Computed values

Crystal  System  Method  Remark  Cu 2p3/2 binding energy (referenced to the Fermi level, calibrated to one measured line) [eV]  XPS chemical shift of Cu 2p3/2 from the substrate component [eV]  Cu 2p3/2 XPS shift due to initial-state effects, measured from the substrate's own peak [eV]  Final-state component of the Cu 2p3/2 CLS (referenced to the substrate line) [eV]
adsorbate-free Cu(111)  surface Cu atom (bonded to 9 Cu, and to Ge of the adsorbate; level with the adsorbate-free surface's top heavy atom) beside the adsorbed product of the step GeH4 → GeH3* + H*, adsorbate coverage of 1.14 per nm²  r2SCAN ΔSCF on r2SCAN+rVV10 geometries  its lab check passed, but had no case like this; the product may have lower forms  932.88  0.07  0.09  -0.02